Simulation summary

We ran BEEF-vdW on rescaled rev-vdW-DF2 geometries on Rh in place of one Ni atom 1.7 Å below the Ni/Si-terminated NiSi(111) surface (axes b < a < c) (remark: the same calculation in rev-vdW-DF2 missed its lab check on pure metals) and found that its incorporation energy of Rh in place of Ni with respect to crystalline Rh and ferromagnetic crystalline Ni is -0.48 eV and its segregation energy E_seg with respect to the same type of site at a depth of 4.0 Å (negative if this site is favoured) is -0.01 eV.